Simulation summary

We ran PBEsol on Bi2InTe2Se2Cl (Cm) (remark: doubtful: the cell and its end members may not have kept one structure) and found that its formation energy referenced to the C2/m phases of Bi2InSe4Cl and Bi2InTe4Cl is 17.81 meV per atom.